Calculations on C2H8MnN10 in P21 with r2SCAN+rVV10 yield a spontaneous polarization of 0.7 μC/cm2, a ferroelectric switching barrier (upper bound) of 14.7 meV per atom, a polar well depth ΔE per atom (upper bound) of 9.0 meV per atom and an energy difference ΔE (non-polar reference minus polar structure) of 9.0 meV per atom.
Calculations on ZnNi9O10 in No. 2 (temp. 300 K) with r2SCAN+U yield a frequency at 50% cumulative lattice thermal conductivity for 100 nm grains of 123 cm⁻¹ and a frequency at 90% cumulative lattice thermal conductivity for 100 nm grains of 284 cm⁻¹.
Calculations on Mg6CdZnO8 in No. 123 with r2SCAN meta-GGA yield a Mg-projected mean phonon frequency of 311 cm⁻¹, a Cd-projected mean phonon frequency of 176 cm⁻¹, a Zn-projected mean phonon frequency of 190 cm⁻¹ and an O-projected mean phonon frequency of 408 cm⁻¹.
With r2SCAN meta-GGA, we obtain for BaSrZn2O2Te2 in No. 156 a phonon free energy F_ph(50 K) of 32 meV per atom, a phonon free energy F_ph(100 K) of 27 meV per atom, a phonon free energy F_ph(200 K) of 5 meV per atom, a phonon free energy F_ph(298 K) of -27 meV per atom, a phonon free energy F_ph(600 K) of -167 meV per atom and a phonon free energy F_ph(1000 K) of -413 meV per atom.
With r2SCAN+SOC, we obtain for hole carriers in LiLa2HO3 in No. 71 a 300 K Seebeck coefficient when doped to 1e+18 carriers per cubic centimeter of 579 uV/K, a 300 K Seebeck coefficient when doped to 1e+19 carriers per cubic centimeter of 381 uV/K, a 300 K Seebeck coefficient when doped to 1e+20 carriers per cubic centimeter of 183 uV/K and a 300 K Seebeck coefficient when doped to 1e+21 carriers per cubic centimeter of 32 uV/K.
With r2SCAN meta-GGA, we obtain for CuAu-ordered GaAlAs2 in P-4m2 (remark: signs depend on the cell's orientation) a second-order non-linear optical coefficient d31 of -56.4 pm/V.
Calculations on YBiTe3 in No. 160 with r2SCAN and r2SCAN+rVV10 yield a largest linear electro-optic coefficient of 20.7 pm/V, a max. electro-optic FOM (n³r) of 732 pm/V and a highest n³r normalized by the relative permittivity in the field direction of 46.6 pm/V.
Calculations on electrons in Na2MgSi5O12 in P2/c with r2SCAN+SOC yield a 300 K Seebeck coefficient when doped to 1e+18 carriers per cubic centimeter of -390 uV/K, a 300 K Seebeck coefficient when doped to 1e+19 carriers per cubic centimeter of -200 uV/K and a 300 K Seebeck coefficient when doped to 1e+20 carriers per cubic centimeter of -60 uV/K.